DFT results

* Hf2ZrNi4Si4 (space group Immm), temperature: 300: r2SCAN (remark: without scattering by electrons; metallic, and in good metals electrons carry most of the heat; the lattice part leaves out scattering by electrons, so may be too high) lattice thermal conductivity along the most conductive direction at 300 K (BTE, r2SCAN) 14.80 W/mK, isotopically pure average lattice thermal conductivity at 300 K (r2SCAN, BTE) 13.66 W/mK, κ$_{lat}$ along the a axis at 300 K from the phonon Boltzmann equation in r2SCAN 14.80 W/mK, lattice thermal conductivity along the b axis at 300 K (BTE, r2SCAN) 10.53 W/mK, c-axis phonon thermal conductivity κ$_{ph}$ at T = 300 K (Boltzmann transport equation, r²SCAN meta-GGA) 14.13 W/mK
* orthorhombic Ba$_2$IrO$_5$ (space group Pnma, No. 62), temperature: 300: r2SCAN+rVV10 (remark: without scattering by spins) lattice thermal conductivity along the most conductive direction at 300 K (BTE, r2SCAN) 2.95 W/mK, isotopically pure average lattice thermal conductivity at 300 K (r2SCAN, BTE) 2.03 W/mK, κ$_{lat}$ along the a axis at 300 K from the phonon Boltzmann equation in r2SCAN 1.64 W/mK, lattice thermal conductivity along the b axis at 300 K (BTE, r2SCAN) 2.95 W/mK, c-axis phonon thermal conductivity κ$_{ph}$ at T = 300 K (Boltzmann transport equation, r²SCAN meta-GGA) 1.46 W/mK